DFT results

With DFT (PBEsol), we obtain for a Sb atom occupying a Si lattice site in trigonal LaGa2Si2 (P-3m1) (1 in 18) a D(E) averaged from about 0.4 eV below to about 0.4 eV above E_F of 0.400 states/eV per atom.
With DFT (PBEsol), we obtain for a Ga atom occupying a Zn lattice site in hexagonal Sr4Zn2AlSi5 (P-6m2) (1 in 6) (remark: doubtful: the cells may differ in a second way, such as a distortion that only some of them made, so their differences needn't come from the stated change) a D(E) averaged from about 0.4 eV below to about 0.4 eV above E_F of 0.387 states/eV per atom.
With WC, we obtain for tetragonal Y2MnPt3Si4 (P-4m2) a D(E) averaged from about 0.4 eV below to about 0.4 eV above E_F of 0.553 states/eV per atom.
Calculations on orthorhombic TaTe5 (Cmcm) with rVV10 yield a D(E) averaged from about 0.4 eV below to about 0.4 eV above E_F of 0.538 states/eV per atom, a G_Hill of 10.68 GPa, a Young's modulus (Voigt–Reuss–Hill average) of 28.41 GPa and a Poisson's ratio (Voigt–Reuss–Hill average) of 0.330.